First-principles data

PBEsol+SOC run on CoNiIr₂ in #123 finished: magnetic moment = 0.43 μ_B/atom
DFT (r2SCAN) run on Mn₃N, (11-20)-cut slab, approximately 8 Å thick, with Fe on the outermost Mn sites (remark: doubtful) finished: magnetic moment = 1.05 μ_B/atom
DFT-PBEsol run on americium(II) iodide in #14 finished: magnetic moment = 2.33 μ_B/atom
DFT-PBEsol run on LuFe₄Ge₂, (100)-cut slab, roughly 10 angstroms thick finished: magnetic moment = 0.64 μ_B/atom